Calculated properties

gaseous GaH(OMe)2 (name: hydridodimethoxogallium) was studied in binary-encounter-Bethe (BEB) theory on G0W0 levels//ωB97X-D3(BJ) (remark: not checked against measurements), where its total electron-impact ionization cross section at 100 eV equals 12.9 Å², its total electron-impact ionization cross section at 200 eV equals 10.8 Å², its total electron-impact ionization cross section at 500 eV equals 6.76 Å² and its total electron-impact ionization cross section at 1000 eV equals 4.25 Å². Si on Al's site next to interstitial H in alpha-Al2O3 (R-3c) (net spin 0 μB at charge 0 and 1 μB at charge -1) was studied in r²SCAN + one-dimensional multiphonon theory with HSE06 coupling (remark: from an extrapolated curve; such values missed their lab check badly, and real capture can be far faster), where its direct multiphonon capture cross-section at 300 K (electron capture at charge 0) equals 5.8e-14 cm². Within G0W0@ωB97X-D3(BJ)//ωB97X-D3(BJ), gaseous BOF (name: fluorooxoboron) is found to have a binding energy of occupied level 1 (counted from the highest, with levels of like energy grouped) of 13.6 eV, a binding energy of occupied level 2 (counted from the highest, with levels of like energy grouped) of 15.6 eV and a binding energy of occupied level 3 (counted from the highest, with levels of like energy grouped) of 18.8 eV. A H interstitial complexed with Al replacing Si in beta-silicon nitride (net spin 1 μB at charge -1 and 0 μB at charge -2) was studied in DD-r²SCAN (remark: one charge is never the lowest (negative U); it has rearranged away from the named sites; the pair isn't bound at some charges; one vibration describes it poorly; from an extrapolated curve; such barriers missed their lab check, and real ones can be far lower), where its classical capture barrier from the configuration-coordinate curves (hole capture at charge -2) equals 1.39 eV. the aqueous ligand exchange [V(H2O)6]³⁺ + C4H4O6²⁻ → [V(C4H4O6)(H2O)4]⁺ + 2 H2O (ligand, in any protonation state: L-tartrate) was studied in PBE0-D3(BJ)/SMD//B3LYP-D4 with no outer waters (remark: the same calculation in ωB97M-V/SMD missed its lab check; the method's mean absolute error on like measurements is 10.0 log units), where its log10 of the binding constant at 25 °C equals 22.6. The recoil ejection of InF from the surface of fluorinated bixbyite-type In2O3(111) with a bridging F density of 3.4 nm⁻² (kick along the outward normal to the group InF as a whole with ligands that it shared with its neighbours, which has 3 In-O, 2 In-F and 2 F-In bonds to the surface and whose In lies 1.50 Å below the highest atom, 1.78 nm² cell at 0 K) was studied in HSE06 on r²SCAN geometries (remark: not checked against measurements), where its frozen-atom removal energy (to take neutral InF far away with every atom frozen) equals 9.91 eV. the oxidative attack of HO2⁻ on the Si–Si bond of the SiH2(SiH3)–SiH3 cluster model of Si in water (2 further explicit waters, etchant at 1 mol/L, multistep oxidation) was studied in ωB97M-V/C-PCM//B3LYP-D4 (remark: this method missed its lab check; the change with temperature is unreliable), where its log10 of the Eyring rate per bond in s⁻¹ (80 °C, 1 mol/L of etchant) equals 4.6. Ir replacing Si in 4H-silicon carbide (4H polytype, charge 0, spin 1/2, on the hexagonal site of Si, about Cs symmetry, nucleus: Si with 4 C at 1.86 to 1.88 Å, 3.11 Å from the atom with the most spin, mean of 2 alike) was studied in PBEsol on HSE06 geometries (remark: the isotropic part lacks core polarization), where its isotropic ²⁹Si hyperfine coupling a equals -22.4 MHz and its axial ²⁹Si hyperfine coupling b (A∥ = a + 2b) equals -1.11 MHz. Si replacing Hf complexed with C replacing O in m-hafnia (on the O site with 4 Hf neighbours at a mean 2.20 Å, net spin 0 μB at charge 0 and 1 μB at charge -1) was studied in DFT-r2SCAN (remark: it has rearranged away from the named sites; one charge is never the lowest (negative U); a lower electronic state was found; one vibration describes it poorly; such values missed their lab check), where its Huang Rhys factor (charge 0, from the geometry of charge -1) equals 39, its effective phonon energy (charge 0, along the 0/-1 configuration coordinate) equals 43 meV and its effective phonon energy (charge -1, along the 0/-1 configuration coordinate) equals 35 meV. Within DFT-r2SCAN, a Zn atom (bonded to 2 O and 1 H; to 3 O without the defect; 1.51 Å from the defect) at an O vacancy with one H 2.1 Å away (charge -1; as H on metal; the missing O was bonded to 1 In, 1 Ga and 1 Zn; the metals nearest to the vacant site are Zn at 1.5 Å, Ga at 1.6 Å, In at 2.4 Å, Ga at 3.1 Å and Zn at 3.3 Å) in amorphous In-Ga-Zn oxide (In:Ga:Zn = 1:3:2) (remark: not checked against measurements; a learned potential made the glass; the structure isn't a minimum in HSE06; metals trap two of the electrons, and in HSE06 such forms are almost never as stable as charge +1; without the cell's charged background, about 0.2 eV higher per unit of positive charge; with the core hole its sign may differ) is found to have an initial-state Zn 1s binding-energy shift (relative to its element's mean in the defect-free film) of 1.03 eV and an initial-state Zn 1s binding-energy shift (relative to the same atom without the defect) of 0.37 eV. interstitial H near the SiO2/Al0.25Ga0.75N interfaces on both polar faces (1.0 Å into the amorphous SiO2 from interface 1, the metal face, (0001), of Al0.25Ga0.75N against SiO2, bonded to 1 O at charge +1, bonded to 1 Ga at charge -1) was studied in DFT-HSE06 (remark: one site in one model; a metastable level; the H stays a proton, with its electrons on the stack's own atoms; this method missed its lab check; includes rebonding), where its mass-weighted displacement ΔQ between the charge states (0/-1) equals 4.7 amu^½ Å. Within HSE06 ΔSCF, an added O atom (bonded to 4 Ga at 2.00 to 2.09 Å; 1.3 Å into the GaN from the interface at the Ga face (0001) of GaN) at an N vacancy with added O (charge +1; 1.3 Å into the GaN from the interface at the Ga face (0001) of GaN) in a stack of slab of GaN with SiO2-covered polar faces (remark: atoms' shifts narrowly missed their lab check; one small model of the interface; includes this model's interface dipole) is found to have a core-level O 1s binding-energy shift (relative to the mean line inside the amorphous SiO2 without the defect) of 0.67 eV. Within harmonic transition-state theory on rev-vdW-DF2, cyclo[C(CH2CH3)(SiCl2)CHCHCHCH](ads) → cyclo[C(CH2CH3)(SiCl)CHCHCHCH](ads) + Cl(ads) on Ni/Si-terminated NiSi(010), axes ordered b < a < c (remark: this method missed its lab check on barriers; the saddle has no imaginary mode on a rigid slab) is found to have a log10 of the forward rate constant in s⁻¹ (200 °C) of 9.3, a log10 of the forward rate constant in s⁻¹ (300 °C) of 9.9, a log10 of the forward rate constant in s⁻¹ (400 °C) of 10.3 and a log10 of the backward rate constant in s⁻¹ (300 °C, per site at unit coverages) of 8.5. Within r²SCAN+rVV10, the etch step HF(g) → F (on 1 Y) + H (on 1 O) (HF splitting its H-F bond, starting over Y and O) on fluorinated Y2O3(111) surface of the bixbyite phase at a F coverage of 9.3 nm⁻² (1.94 nm² cell) (remark: not checked against measurements; the surface has many forms, and lower ones may exist) is found to have an adsorption energy before reaction (negative if bound) of -0.77 eV and a reaction energy (from the separated reactants to the product) of -1.63 eV. An ordered monolayer of the carboxylic acid C13H23F3O2 (R-COOH → RCOO* + ½ H2, R = 12,12,12-trifluorododecyl) on unmodified gold (111) (3.92 molecules per nm², 2 per cell) was studied in rev-vdW-DF2 (remark: without the herringbone reconstruction), where its number of gauche bonds in the tails equals 0 per cell, its mean number of bonds to the surface equals 2 per molecule and its mean bond length from the molecule's O to the surface's Au equals 2.25 Å. Within r²SCAN ΔSCF, an O atom (neighbours Ga at 1.81 Å (which has 4 O), Ga at 1.89 Å (5 O), Ga at 2.00 Å (4 O); 2.4 Å from the defect) at an O vacancy with one H 4.1 Å away (charge +1; as H on metal; the missing O was bonded to 3 Ga; the metals nearest to the vacant site are Ga at 2.2 Å, Ga at 2.6 Å, Ga at 2.9 Å, Ga at 3.1 Å and Ga at 3.1 Å) in amorphous oxide of In and Ga in the atomic ratio 1:5 (remark: not checked against measurements; a learned potential made the glass; without the cell's charged background, about 0.2 eV higher per unit of positive charge) is found to have a core-level O 1s binding-energy shift (relative to its element's mean in the defect-free film) of -0.23 eV. a freestanding ZrO2 membrane with (-111) faces and 6 cation layers, derived from the monoclinic P21/c polymorph (with 2 H2O taken up on each face, doped with 2 Al for Zr and 1 O vacancy per 44 Å² cell, dopants in the second cation layer) was studied in one-shot HSE06 on r²SCAN+rVV10 orbitals and geometries (remark: not checked against measurements), where its solution energy (taking up corundum and giving off monoclinic ZrO2) equals 1.069 eV per Al. Within PBEsol ΔSCF on r²SCAN+rVV10 geometries, a C atom (in C4H12NSi; bonded to 2 H, N and C; one of 2 alike) of the adsorbed product of the step Si-H* + SiH2(NEt2)2 → Si-SiH2(NEt2)* + HNEt2 on Si0.5Ge0.5(100)-(2×1), with one H on each dimer atom (coverage 0.82 per nm²) (remark: its lab check passed, but had no case like this; one random arrangement of the alloy; the product may have lower forms) is found to have a core-level C 1s binding energy (from the vacuum level of the adsorbate-free surface, calibrated to one measured line) of 290.49 eV. Interstitial Mn in GaAl7N8 (Cm) (an ordered alloy, with the pure elements as reservoirs) was studied in DFT-HSE06 (remark: a lower state may be missing; a hybrid suits this metal reservoir poorly; not checked against measurements), where its formation energy with Fermi level in mid gap equals 5.53 eV, its most stable charge with Fermi level in mid gap equals 2 e, its formation energy with Fermi level at valence band top (charge +4) equals -0.28 eV, its formation energy with Fermi level at valence band top (charge +3) equals -0.20 eV, its formation energy with Fermi level at valence band top (charge +2) equals 0.30 eV and its formation energy with Fermi level at valence band top (charge +1) equals 2.98 eV. An N atom (bonded to 3 H, and to Zr of the surface; donating an H bond to O) of intact adsorbed NH3 on clean (-111)-oriented monoclinic ZrO2 surface (coverage 0.75 per nm²) was studied in PBEsol ΔSCF on r²SCAN+rVV10 geometries (remark: not checked against measurements), where its core-level N 1s binding-energy shift (relative to N bonded to 3 H in gaseous NH3) equals -0.10 eV. an isolated Mn adatom on clean wurtzite ZnO(10-10) was studied in r²SCAN+rVV10, where its distance to the nearest O atom (at the easiest hop's saddle) equals 1.98 Å, its height above the clean surface's outermost atom (at the easiest hop's saddle) equals 1.46 Å, its Bader charge (at the easiest hop's saddle) equals 0.67 e and its magnitude of its Hirshfeld spin moment (at the easiest hop's saddle) equals 4.98 μB. Argon trapped by the aluminum vacancy in IrAl (Pm-3m) (Ar next to 8 Ir and 6 Al) was studied in RPBE on rescaled r²SCAN geometries (remark: not checked against measurements; the real crystal is probably full of vacancies, unlike this ideal one; the small cell strains the interstitial, raising its energy), where its binding energy of interstitial Ar to the vacancy (positive if they attract, without zero-point energy) equals 7.01 eV and its binding energy of interstitial Ar to the vacancy (positive if they attract, with zero-point energy from r2SCAN) equals 7.02 eV. Ge on Al's site next to interstitial H in wurtzite AlN (P63mc) (charge -1, spin 1/2, about Cs symmetry, nucleus: N with 3 Al at 1.84 Å, 2.3 Å from the atom with the most spin) was studied in DFT-HSE06 (remark: this charge is never the stable one), where its isotropic ¹⁴N hyperfine coupling a equals 74.1 MHz, its axial ¹⁴N hyperfine coupling b (A∥ = a + 2b) equals 7.29 MHz, its quadrupole coupling eQVzz/h of ¹⁴N equals 0.76 MHz, its field-gradient asymmetry η equals 0.15, its net spin on the atom (in its Voronoi cell) equals 0.167 electrons and its net s spin on the atom (in its PAW sphere) equals 0.025 electrons. An O atom (of a hydroxyl; neighbours Ga at 1.96 Å (which has 5 O), Zn at 2.11 Å (5 O); H at 0.981 Å; 0.98 Å from the defect) at interstitial H (charge -1; as a hydroxyl; nearest metals Ga at 2.5 Å, Zn at 2.7 Å, Ga at 2.8 Å, Zn at 2.9 Å and In at 2.9 Å) in amorphous phase of In-Ga-Zn-O with 1:3:6 cation stoichiometry was studied in LAK on r²SCAN geometries (remark: such values missed their lab check; a learned potential made the glass; metals trap two of the electrons, and in HSE06 such forms are almost never as stable as charge +1; includes a lasting rearrangement of the glass), where its quadrupole coupling C_Q of ¹⁷O equals -5.00 MHz and its field-gradient asymmetry η equals 0.56. Within r²SCAN+rVV10, a single Ru adatom at a densely packed step edge of Nb(110) (remark: this method missed its lab check on barriers; the adatom is metastable, as it's lower once it enters or rearranges the surface; the program warned about an electronic state; the slab's magnetism may be an artefact) is found to have a hopping barrier on the upper terrace of 0.447 eV, a barrier for descending the step by a hop, from its upper edge of 1.563 eV, a Ehrlich-Schwoebel barrier by a hop (descent saddle less terrace saddle) of 1.104 eV, a barrier for descending the step by exchange, from its upper edge of 0.395 eV and a Ehrlich-Schwoebel barrier by exchange (descent saddle less terrace saddle) of -0.064 eV. Within DFT-HSE06, N_O point defect close to the interface of amorphous Al2O3 on amorphous InGaZnO4 (1.8 Å into the amorphous InGaZnO4 from interface 2, at a site bonded to 2 In + 2 Zn) (remark: one site in one model; this method missed its lab check) is found to have an isotropic N-14 hyperfine coupling of the atom with the most spin (charge state +4) of 41.5 MHz. A pair of substitutional ruthenium atoms on the Al sublattice of aluminum (Fm-3m) (108-site supercell, 3.12 Å apart, on lattice sites 2.82 Å apart, sharing 4 host neighbours) was studied in PBEsol on rescaled r²SCAN geometries (remark: the same calculation in r2SCAN missed its lab check on indium's pairs in Cu and Ag; the interaction reaches far, so further shells and periodic images may matter; may not be converged with the k-mesh), where its binding energy (positive if they attract) equals 0.084 eV. In on Si's site next to interstitial Ni in diamond cubic Si (Fd-3m) (in its lowest form at each charge) was studied in DFT-HSE06, where its lowest principal value of the elastic dipole (positive if it expands the crystal) (charge +1, Fermi level at the valence band top) equals 0.3 eV, its middle principal value of the elastic dipole (positive if it expands the crystal) (charge +1, Fermi level at the valence band top) equals 14.0 eV and its highest principal value of the elastic dipole (positive if it expands the crystal) (charge +1, Fermi level at the valence band top) equals 17.5 eV. Within PBEsol on rescaled r²SCAN geometries, the substitutional-interstitial V-O pair (V on the Cu site) in copper (Fm-3m) (108-site supercell, 1.80 Å apart, sharing 4 host neighbours, O beside 5 Cu) (remark: not checked against measurements) is found to have a binding energy (positive if they attract) of 1.163 eV. Within LAK + Landauer transport, Mg at the (10-13)[1-210] symmetric tilt grain boundary in hcp Ru (substituting for Ru, 4.5 solute atoms per nm²) (remark: the same calculation in r2SCAN missed its lab check on pure metals' clean boundaries; may not be converged) is found to have a specific resistance added to the clean boundary's of 0.348 fΩ m², a specific resistance of 0.666 fΩ m², a mean electron reflection probability of 54.0 % and a Landauer conductance per area of 0.8106 ×10¹⁵ S/m². the reaction CoCl2* → CoCl* + Cl* on Co/Si-terminated CoSi(100) precovered with 15.4 H per nm² (1.17 nm² cell) was studied in r²SCAN+rVV10//rev-vdW-DF2 (remark: this method puts whole depositions too far uphill; the energy of spin polarization is rev-vdW-DF2's; the program warned about an electronic state; the slab's lower magnetic state isn't used; may be off by tenths of an eV, from the treatment of spin), where its reaction energy (each species adsorbed separately) equals 0.35 eV. Re replacing Al in purple gold (Fm-3m) was studied in PBEsol on r²SCAN geometries (remark: not checked against measurements; a moment differs between the k-meshes), where its solution energy (against bulk Re and bulk Al) equals 3.41 eV.